Simulation summary

orthorhombic CsRbMgH4 (Cmcm); r²SCAN; volume per atom: 18.6 A^3/atom